Simulation summary

crystal, symmetry, case, method, remark, result
BiSb₃Te₆, Cm, "Si incorporated on the Sb sublattice (SiSb) (site 3 of 3), sublattice concentration 1/9", r2SCAN+rVV10, -, theoretical gap between filled and empty levels 0.000 eV
In₃GaPAs₃, R3m, "neutral As-on-P antisite defect (AsP), 32 atoms per supercell", DFT-r2SCAN, -, theoretical gap between filled and empty levels 0.000 eV
Ge2SSe, Cm, -, HSE06@PBE, "doubtful: the step to a band edge, which was taken from another method's bands, may not hold here", theoretical gap between filled and empty levels 0.126 eV
MgHg₃Zn₂O₆, P3m1, "Mn incorporated on the Zn sublattice (MnZn) (site 2 of 2), sublattice concentration 1/6", DFT-HSE06, "doubtful: the moment doesn't fit the electron count, so bands are partly filled on this k-mesh", theoretical gap between filled and empty levels 0.000 eV; net spin moment of the cell 4 μB; largest spin moment on one atom 3.130 μB
RbSn₂AsBr₂, P6̄m2, -, DFT-HSE06, -, theoretical gap between filled and empty levels 0.072 eV
InAs, P3m1, "O incorporated on the As sublattice (OAs), sublattice concentration 1/18", DFT-PBEsol, -, theoretical gap between filled and empty levels 0.000 eV
GeSiO4, Cmmm, "N substituting for O (next to 1 Ge and 2 Si), 1 in 16", DFT-PBEsol, -, theoretical gap between filled and empty levels 0.648 eV
ordered CdS₀.₅Te₀.₅, P3m1, "Al incorporated on the Cd sublattice (AlCd) (next to 1 S and 3 Te), 5.56% Al-doped", DFT-PBEsol, -, theoretical gap between filled and empty levels 0.000 eV
rhombohedral Al₄C₃, -, "N incorporated on the C sublattice (NC) (5-fold site), sublattice concentration 1/12", PBE0, -, theoretical gap between filled and empty levels 0.000 eV
polar orthorhombic ZrO₂, -, "N incorporated on the O sublattice (NO) (3-fold site), 6.25% N-doped", HSE06@PBE, -, theoretical gap between filled and empty levels 2.619 eV; net spin moment of the cell 1 μB; largest spin moment on one atom 0.265 μB
Li₂ZnCl₄, I4₁/amd, "S incorporated on the Cl sublattice (SCl), sublattice concentration 1/16", optB88-vdW, -, theoretical gap between filled and empty levels 0.000 eV
SnGeSeTe, R3m, "neutral Se monovacancy (VSe), 28 atoms per supercell", DFT-PBEsol, -, theoretical gap between filled and empty levels 0.000 eV
ordered Sn₀.₂₅Si₀.₇₅, P3̄m1, "B incorporated on the Si sublattice (BSi) (next to 4 Si), sublattice concentration 1/24", WC, -, theoretical gap between filled and empty levels 0.000 eV
In₂Ga₃AlSb₆, P3m1, -, PBEsol+D3(BJ), -, theoretical gap between filled and empty levels 0.000 eV
Si₃GeSn₂, P1, -, DFT (LDA), -, theoretical gap between filled and empty levels 0.000 eV
SnSSe, P3m1, "As incorporated on the Se sublattice (AsSe) (site 1 of 2), sublattice concentration 1/8", PBE+D3(BJ), -, theoretical gap between filled and empty levels 0.000 eV
ordered Ge₀.₇₅Si₀.₂₅, R3̄m, "neutral Ge monovacancy (VGe) (site 3 of 3), 32 atoms per supercell", DFT-PBEsol, -, theoretical gap between filled and empty levels 0.000 eV
stannite-type Cu₂ZnSnS₄, -, -, DFT (LDA), -, theoretical gap between filled and empty levels 0.074 eV
In₂Ga₂SbAs₃, R3m, "neutral Ga-on-As antisite defect (GaAs) (next to 3 Ga and 1 In), 32 atoms per supercell", DFT-r2SCAN, -, theoretical gap between filled and empty levels 0.000 eV
Al₂CTe, R3m, "Si incorporated on the Al sublattice (SiAl) (4-fold site), sublattice concentration 1/32", DFT-PBEsol, -, theoretical gap between filled and empty levels 0.000 eV
In6P4SbAs, P2, "Sn substituting for In (next to 1 As, 2 P and 1 Sb), 1 in 12", DFT (LDA), -, theoretical gap between filled and empty levels 0.000 eV
Sc12Ga4CN15, R3m, -, DFT-PBEsol, "doubtful: the moment doesn't fit the electron count, so bands are partly filled on this k-mesh", theoretical gap between filled and empty levels 0.000 eV
GaSc₅N₆, P3̄m1, "C incorporated on the N sublattice (CN) (site 3 of 3), 16.7% C-doped", DFT (LDA), -, theoretical gap between filled and empty levels 0.000 eV
ordered Ge₀.₈₇₅Si₀.₁₂₅, P3m1, -, DFT-PBEsol, -, theoretical gap between filled and empty levels 0.018 eV
ordered Si₀.₅Ge₀.₅, P1, "neutral Si monovacancy (VSi) (site 3 of 4), 32 atoms per supercell", DFT-r2SCAN, -, theoretical gap between filled and empty levels 0.034 eV
NbAs, I4₁md, "Hf incorporated on the Nb sublattice (HfNb), sublattice concentration 1/18", DFT-PBE, doubtful, theoretical gap between filled and empty levels 0.000 eV
θ-Al2O3, C2/m, "neutral H interstitial, 30-atom cell", PBE0@PBE, -, theoretical gap between filled and empty levels 3.480 eV; net spin moment of the cell 1 μB; largest spin moment on one atom 0.166 μB
In3GaP4, R3m, "Pb substituting for In (site 1 of 3), 1 in 12", PBEsol+D3, -, theoretical gap between filled and empty levels 0.000 eV
Y₂Nb₂N₄SeS, P6̄m2, -, HSEsol, -, theoretical gap between filled and empty levels 0.087 eV
orthorhombic perovskite BaTiO₃, -, "neutral O monovacancy (VO) (next to 2 Ti), 30 atoms per supercell", DFT-PBEsol, -, theoretical gap between filled and empty levels 0.000 eV
MgAu₂TiGe₂, R3m, "P incorporated on the Ge sublattice (PGe) (10-fold site), sublattice concentration 1/8", DFT-PBEsol, -, theoretical gap between filled and empty levels 0.000 eV
In₂GaN₃, P6₃mc, -, MS2, -, theoretical gap between filled and empty levels 0.069 eV